Simulation summary

Compound & Symmetry & Theory & Density of electronic states g(E) within roughly 0.2 eV on either side of the Fermi level [states/eV per atom] & Average vF [10⁵ m/s] & Spin polarization near the Fermi level [%] & Largest local magnetic moment (spin contribution) [μ_B] \\
\hline
FeCo2Pt & P4/mmm, tetragonal & vdW-DF-cx & 1.045 & 3.148 & -43.09 & 2.703 \\